CdLiPS4 [I-4, no. 82], constrained to the LiCdPSe4 lattice
functional: DFT-HSE06
calculated band gap: 3.61 eV